Computed values

Cd2SSe [P3m1], (11-20) surface, 6.4 Å film | GGA-PBE | specific surface energy: 0.29 J/m²
Li2Au5 [#12], (100)-oriented surface, 9.4 Å thick | PET-OMAD-S (machine-learned potential) | specific surface energy: 0.79 J/m²